DFT results

We ran r2SCAN+rVV10 on trigonal Hg3SnTe2F6 (P-3m1) and found that its V/N is 21.0 Å^3/atom.
When tetragonal BaIn2Sn2 (I4/mmm) is calculated with DFT (r2SCAN), the real part of the dielectric function at 633 nm is 1.7 and the ε2 at 633 nm is 23.